Computed values

[r2SCAN] monoclinic GdLaMg2Pt4Sc4 (space group C2/m, #12): magnetic moment = 0.64 μB/atom
[PBEsol] MgRhZn (space group Imma) (remark: without LO-TO splitting): highest Γ-point phonon frequency = 331 cm-1
[r2SCAN] orthorhombic HfNb3Sn2 (space group Amm2, #38): density of electronic states g(E) within roughly 0.4 eV on either side of the Fermi level = 0.657 states/eV per atom, highest phonon frequency at q = 0 for the cell used in the calculation = 210.4 cm-1, ΔH_mix relative to Nb2Sn (I4/mmm) and Hf2Sn (I4/mmm) = 22.48 meV atom⁻¹
[r²SCAN+SOC] MgZrIrMn (space group F-43m): density of electronic states g(E) within roughly 0.2 eV on either side of the Fermi level = 0.320 states/eV per atom, largest atomic spin magnetic moment = 4.006 μB, magnitude of the largest atomic orbital magnetic moment = 0.025 μB
[r2SCAN] CuGa3P2Se2 (space group P-4m2): computed lowest direct band-gap energy E_dir = 0.837 eV
[LDA] orthorhombic Al4CuIr2Pt (space group C222, #21): volume per atom = 13.4 Å^3/atom
[PBEsol] tetragonal Cs2NbO4Rb (space group I-42m, #121): volume per atom = 25.8 Å^3/atom
[MACE-MPA-0 (machine-learned potential)] hexagonal CRhTi2 (space group P6_3/mmc, #194): lowest zone-center optical phonon frequency (negative if imaginary) = 56.93 cm-1
[mBEEF] Li2SrSe2 (space group P-3m1): formation energy per atom = -1.75 eV/atom
[PBEsol] rhombohedral ordered SnSi1.5Ge0.5C2 (space group R3m, #160) (remark: without LO-TO splitting): highest Γ-point phonon frequency = 796 cm-1
[PBEsol] Nb4AuGaC2 (space group P-6m2): C33 = 317.1 GPa, C44 = 111.9 GPa, VRH Poisson's ratio = 0.281, polycrystalline P-wave velocity = 6.003 km s⁻¹, polycrystalline shear wave velocity = 3.313 km s⁻¹, Debye temperature (elastic) = 451.6 K
[PBEsol] orthorhombic ClNaO2 (space group Cmcm, #63) (remark: without LO-TO splitting): highest Γ-point phonon frequency = 817 cm-1
[LDA] monoclinic AlLuNb2O8 (space group Cm, #8) (remark: doubtful: it includes the strain energy of another functional's geometry): formation energy per atom = -3.26 eV/atom
[r²SCANh] SrVF6 (space group R-3m), +2% biaxial strain in the (11-20) plane, other dimensions held: largest atomic spin magnetic moment = 0.836 μB, E(ε) − E(0) = 2.580 meV atom⁻¹, mean in-plane stress (negative in compression) = 2.226 GPa
[r²SCAN+D3(BJ)] rhombohedral ordered Hf0.25Zr0.75Cl2 (space group R3m, #160): me* = 0.73 m_0
[r2SCAN] palmierite-type Ba3Nb2O8 (space group R-3m), -1.6% biaxial strain in the (0001) plane: out-of-plane strain normal to (0001) = 1.106 %